DFT results

Cs₃La₃Si₂Br₄ (Cc) / r²SCAN / heat of formation -1.32 eV per atom
HfPtS₄ (C2/m) / PBE+D3(BJ) / heat of formation -0.98 eV per atom
Co₂Ni₂VSi₃ (Pm) / RPBE / heat of formation -0.35 eV per atom
HfTi2VO8 (Pmmm) / GGA-PBEsol (remark: doubtful: it includes the strain energy of another functional's geometry) / heat of formation -3.02 eV per atom